CH₂(ads) on Ru(0001) (1.9 CH3C5H4/nm² preadsorbed), 1.59 nm² cell by rev-vdW-DF2 -> net QTAIM charge on the adsorbate -0.50 e, ΔΦ_ads -0.07 eV, largest harmonic frequency of the adsorbed species 2942 1/cm
Mo(CH₂CHCHCH₂)₃ adsorbed on NH-precovered Mo(110) with 9.1 NH per nm², 1.75 nm² cell by rev-vdW-DF2 (remark: an adsorbed state may be short-lived; the layer has a lower arrangement that the search missed) -> net QTAIM charge on the adsorbate -1.11 e, ΔΦ_ads 0.41 eV, largest harmonic frequency of the adsorbed species 3101 1/cm